First-principles data

[GGA-PBEsol] intermetallic W3Mn (Cmmm): mean atomic volume = 14.6 A^3/atom